- zinc-blende SiGe, silicon-site niobium, an ordered alloy, net spin 1 μB at charge 0 and 2 μB at charge -1: HISS (remark: such values missed their lab check) 0 K emission peak width (FWHM) for capture of a CBM electron by the 0 charge state 0.06 eV, PL FWHM (0 K, hole capture, initial charge -1) 0.06 eV
- amorphous In-Ga-Zn oxide (In:Ga:Zn = 2:1:2), O atom (bonded to 1 In, 1 Ga and 1 Zn; 3.75 Å from the defect) at interstitial H (charge -1; as a hydroxyl; nearest metals Zn at 2.3 Å, Ga at 2.5 Å, Ga at 2.5 Å, Zn at 2.6 Å and Zn at 2.8 Å): r²SCAN (remark: not checked against measurements; a learned potential made the glass; metals trap two of the electrons, and in HSE06 such forms are almost never as stable as charge +1; without the cell's charged background, about 0.2 eV higher per unit of positive charge; with the core hole its sign may differ) initial-state O 1s core-level binding energy shift relative to the O average in the defect-free film 0.30 eV, change in the atom's initial-state O 1s binding energy on introducing the defect -0.11 eV
- Al (space group Fm-3m), Ag on Al's site at the intrinsic stacking fault on (111), relative to its site in the bulk: r2SCAN (VASP) (remark: not checked against measurements) site energy ΔE in a hexagonal (ABA) stacking environment, 1.2 Å from the central plane of the planar defect 0.012 eV, site energy at 3.5 Å from the fault center (cubic stacking) 0.055 eV, site energy at 5.8 Å from the fault center (cubic stacking) -0.014 eV, site energy at 10.4 Å from the fault center (cubic stacking) -0.006 eV
- amorphous Al2O3 with a surface OH density of 7.2 nm⁻², surface O atom (bonded to 3 Al; accepting an H bond from O; 2.9 Å below the adsorbate-free surface's top heavy atom) beside intact adsorbed TiBr4, coverage 0.90 per nm²: HSE06 ΔSCF on r2SCAN+rVV10 geometries (remark: its lab check passed, but had no case like this; one small patch, and a learned potential made the glass; the surface is metastable, as it has a lower form; partly dissociated, with a bond stretched by over 18%; a bond of the surface opens) O 1s XPS binding energy referred to the vacuum level of the surface before adsorption and calibrated to a single measured peak 536.02 eV, O 1s core-level shift with respect to the substrate line 0.03 eV
- zinc and molybdenum co-doped AlN, rocksalt phase, at 6.25% and 2.08% of the cation sites, respectively, stress-free, one quasi-random Al44Zn3MoN48 cell: r2SCAN+rVV10 effective coordination number around N 5.9, mean bond length around N 2.027 angstrom
- initially unpassivated molybdenum (100) surface with fluorine adsorbed to an areal density of 15.2 atoms/nm², reaction HF(g) → F(surface) + 1/2 H2(g), 0.79 nm² cell: RPBE//r2SCAN+rVV10 (remark: r2SCAN+rVV10 missed its lab check; r2SCAN+rVV10's magnetism here may be an artefact) coverage-averaged reaction energy, 0 → this coverage -0.85 eV
- Si3N4 (trisilicon tetranitride) (space group P63/m, #176), β-Si3N4-type structure, in compression along [2-1-10], other stresses relaxed: r²SCAN compressive Cauchy stress at a compressive strain of 0.8% 2.75 GPa, compressive Cauchy stress at a compressive strain of 2% 6.77 GPa, compressive Cauchy stress at a compressive strain of 4% 13.3 GPa, compressive Cauchy stress at a compressive strain of 6% 19.3 GPa, compressive Cauchy stress at a compressive strain of 8% 25.0 GPa, compressive Cauchy stress at a compressive strain of 10% 30.1 GPa
- a-InGaZnO4 model prepared by cooling at 3 K/ps, O atom (neighbours Ga at 1.97 Å (which has 5 O), Zn at 2.01 Å (4 O), Zn at 2.09 Å (4 O), In at 2.25 Å (5 O); 2.48 Å from the defect) at an O vacancy holding one H (charge +1; as H on metal; the missing O was bonded to 1 In, 1 Ga and 2 Zn; nearest metals Zn at 1.7 Å, Zn at 1.8 Å, Ga at 2.1 Å, In at 3.0 Å and Zn at 3.2 Å): HSE06 ΔSCF on r2SCAN geometries (remark: not checked against measurements; a learned potential made the glass; includes a lasting rearrangement of the glass; without the cell's charged background, about 0.2 eV higher per unit of positive charge) EB(O 1s) − ⟨EB(O 1s, defect-free film)⟩ 0.01 eV
- gas-phase dissociation BMe(OiPr) → BMe + OiPr: ωB97M-V//ωB97X-D3(BJ) (remark: not checked against measurements) bond dissociation energy (BDE) at 0 K 4.63 eV
- N2O adsorbed on bare Ru(0001), coverage 0.99 per nm², reacted: split into N2 (on Ru) and O (on Ru), 1 N-O bond opened: vdW-DF2 (remark: the same calculation in r2SCAN+rVV10 missed its lab check; other products may be lower) ΔE_ads, reactive, from the gas phase (exothermic < 0) -4.04 eV
- adsorbed-state dissociation Al(N(CH3)2)(C2H5)* → Al(C2H5)* + N(CH3)2* on Al3Sc(111) terminated by both Al and Sc: rev-vdW-DF2 (remark: the saddle has no imaginary mode on a rigid slab) Al-N bond length in the transition state (breaking bond) 3.23 angstrom, ZPE correction to Ea,fwd -0.05 eV
- Cu2O(100) with 5.6 bridging OH per 100 Å² (model for the native oxide on copper), 3-hexyne adsorbed, 1.43 nm² cell: r2SCAN+rVV10 shift in the slab cell's dipole moment caused by adsorption (positive end towards vacuum counted as positive) 0.19 e Å, zero-point energy correction to the adsorption energy 0.02 eV, ΔS_ads^harm at 250 °C, 1 bar -165 J/(mol K)
- alpha-quartz silicon(IV) oxide, silicon-site antimony, net spin 1 μB at charge 0 and 0 μB at charge -1, in a metastable form at charge 0: HSE06 + one-dimensional multiphonon theory (remark: other routes probably dominate; such values missed their lab check badly, and real capture can be far faster) hole trapping cross-section at 300 K, direct multiphonon mechanism, trap charge -1 before capture 2e-24 cm², hole trapping cross-section at 450 K, direct multiphonon mechanism, trap charge -1 before capture 1.4e-23 cm², Cp (300 K, direct multiphonon capture, defect charge q = -1 before capture) 1.1e-17 cm³/s, activation energy of the hole capture cross section near 300 K for charge state -1 0.09 eV
- the reaction Ti(HCl)(NH)Cl2* → Ti(NH)Cl2* + HCl* on N/Ti-terminated TiN(100): optB88-vdW//rev-vdW-DF2 (remark: the same calculation in rev-vdW-DF2 missed its lab check; freeing the products takes more than this barrier; a reactant or product has no intact minimum) forward barrier Ea,fwd, referenced to the adsorbed reactant 0.10 eV
- F2 adsorbed on the clean anatase TiO2(101) surface, coverage 0.86 per nm², intact: HSE06-D3//r2SCAN+rVV10 (remark: not checked against measurements; at best metastable, as a reacted form is lower in r2SCAN+rVV10) E_ads (negative for stable adsorption) -0.04 eV
- CO adlayer on the Si-terminated IrSi(011) surface (axes b < a < c), 1.57 nm² cell: RPBE//rev-vdW-DF2 (remark: not checked against measurements) mean adsorption energy (per adsorbate, negative for favorable adsorption) at a surface density of 0.6 nm⁻² -1.08 eV, mean adsorption energy (per adsorbate, negative for favorable adsorption) at a surface density of 2.5 nm⁻² -1.07 eV, mean adsorption energy (per adsorbate, negative for favorable adsorption) at a surface density of 5.1 nm⁻² -1.05 eV, mean adsorption energy (per adsorbate, negative for favorable adsorption) at a surface density of 10.2 nm⁻² -0.63 eV, mean adsorption energy (per adsorbate, negative for favorable adsorption) at a surface density of 12.7 nm⁻² -0.28 eV
- reaction Rh(C2H4)2(Cp)* → Rh(cyclo[CCHCHCHCH])(C2H4)2* + H* on Rh(111) precovered with 5.1 O per nm², 1.57 nm² cell: rev-vdW-DF2 (remark: this method missed its lab check on clean surfaces' barriers; any barrier to entering the layer is left out) transition-state energy referenced to the vapor-phase reactant -0.87 eV
- pseudomorphic Au on Pt(111), 3 monolayers: r2SCAN+rVV10 (remark: the slab's magnetism may be an artefact) work function Φ 5.42 eV, shortest bond from the contact layer to a substrate Pt atom 2.87 angstrom, Bader charge per atom in the first layer 0.03 e, absolute Hirshfeld spin moment per atom of the top layer 0.00 μB, top-layer d-band center, εd − EF -3.77 eV
- gaseous SnMe3(O2CH): PBE0-D3(BJ) permanent electric dipole moment 2.38 D, HOMO level -7.83 eV, calculated frontier orbital energy gap 7.36 eV, vibrational zero-point energy 345.9 kJ/mol, S°_298 450 J/(mol K), harmonic vibrational frequency of the most intense IR band 1740 cm-1
- polar orthorhombic (Pca21) HfO2 with La on 3.12% of the cation sites, Sc on 3.12% of the cation sites and compensating vacancies on 1.56% of the O sites, stress-free, one quasi-random Hf30LaScO63 cell, lowest unconstrained path found for polarization reversal in 32 formula units: LDA (remark: not checked against measurements) energy barrier to polarisation reversal, ΔEb 47.7 meV per formula unit
- bare (111)-oriented copper surface, surface Cu atom (bonded to 9 Cu, and to Br and Hf of the adsorbate; 0.1 Å above the adsorbate-free surface's top heavy atom; one of 2 alike) beside intact adsorbed HfBr4, coverage 1.14 per nm²: PBEsol ΔSCF on r2SCAN+rVV10 geometries (remark: its lab check passed, but had no case like this) Cu 2p3/2 binding energy (referenced to the Fermi level, calibrated to one measured line) 932.62 eV, Cu 2p3/2 core-level shift with respect to the substrate line -0.19 eV
- YAlGe (space group Cmcm), r2SCAN structure, axes a < c < b: LAK specific Sharvin conductance, (111) plane 0.400 ×10¹⁵ S/m²
- surface-bound AlH3 on aluminum-terminated Al3Ta(110): optB88-vdW//rev-vdW-DF2 (remark: the same calculation in rev-vdW-DF2 missed its lab check on binding energies) Gibbs free energy change on adsorption (harmonic) at 200 °C and 10 Pa -0.82 eV, Gibbs free energy change on adsorption (harmonic) at 300 °C and 10 Pa -0.57 eV, Gibbs free energy change on adsorption (harmonic) at 400 °C and 10 Pa -0.33 eV
- CNH* → CN* + H* on Ir(111): rev-vdW-DF2 N-H bond length in the transition state (breaking bond) 1.45 angstrom, ν‡ (magnitude of the imaginary frequency, fixed slab) 1382 cm-1, net charge on the adsorbate at the saddle point (Bader partitioning) -0.45 e, ZPE correction to Ea,fwd -0.17 eV
- LiTaO3 (lithium metatantalate) (space group R3c, #161), LiNbO3-type structure, in shear on (11-20) along [1-100], other stresses relaxed: r²SCAN strain along the plane normal under 1.4% shear 0.0 %, strain along the plane normal under 3.5% shear 0.1 %, strain along the plane normal under 7% shear 0.4 %, strain along the plane normal under 10.5% shear 0.8 %, strain along the plane normal under 14% shear 1.5 %
- reaction cyclo[C(CCH2)CHCHCHCH]* → cyclo[C(C)CHCHCHCH]* + CH2* on Ni-terminated δ-Ni2Si(100) (axes b < a < c): rev-vdW-DF2 (remark: this method missed its lab check) forward barrier Ea,fwd, referenced to the adsorbed reactant 1.28 eV, transition-state energy referenced to the vapor-phase reactant -1.71 eV
- amorphous oxide of In and Zn in the atomic ratio 2:1, Zn atom (bonded to 4 O; 3.68 Å from the defect) at an O vacancy (charge 0; the missing O was bonded to 3 In; nearest metals In at 1.6 Å, In at 2.0 Å, In at 2.3 Å, In at 3.6 Å and In at 3.6 Å): r²SCAN (remark: such values missed their lab check; a learned potential made the glass; it may ionize in a larger cell) QCC C_Q for Zn-67 24.7 MHz, electric field gradient asymmetry parameter 0.58
- gas-phase dissociative ionization e⁻ + Si(tBu)F3 → Si(tBu)F2 + F⁺ + 2 e⁻: PBE0-D3(BJ)//ωB97X-D3(BJ) (remark: not checked against measurements) 0 K thermochemical threshold energy 24.16 eV
- gas-phase dissociation Ru(allyl)(CO)3 → Ru(CO)3 + allyl: ωB97M-V//ωB97X-D3(BJ) (remark: not checked against measurements) bond dissociation energy (BDE) at 0 K 2.69 eV
- polar orthorhombic (Pca21) Hf0.5Zr0.5O2 with Gd on 12.5% of the cation sites and compensating vacancies on 3.12% of the O sites, (001) film at 0% biaxial strain, one quasi-random Hf14Zr14Gd4O62 cell, single domain, axis 1 the long one and 3 along the polarization as counted from fluorite: r2SCAN+rVV10 (remark: not checked against measurements) stiffness matrix element C11 333 GPa, stiffness matrix element C22 374 GPa, stiffness matrix element C33 377 GPa, stiffness matrix element C23 132 GPa, stiffness matrix element C13 117 GPa, stiffness matrix element C12 145 GPa
- gas-phase dissociative electron attachment e⁻ + V(NMe2)3 → V(NMe2)2⁻ + NMe2: r2SCAN-D4//ωB97X-D3(BJ) (remark: not checked against measurements; a ground state's spin is unsure) 0 K thermochemical threshold energy 2.72 eV
- otherwise H-covered Si(110), reaction SiH2CH3* + H* → SiH2* + CH4(g) (elimination from an adsorbed fragment; the group's CH3 leaves with the other site's H) at two bonded surface atoms (Si-SiH2CH3 and Si-H), 1.25 nm² cell: transition-state theory on HSE06-D3(BJ)//r2SCAN+rVV10 (remark: not checked against measurements) lg(k/s⁻¹) for passage through the transition state at 400 °C -7.0, lg(k/s⁻¹) for passage through the transition state at 600 °C -2.3, lg(k/s⁻¹) for passage through the transition state at 800 °C 0.7, lg(k/s⁻¹) for passage through the transition state at 1000 °C 2.8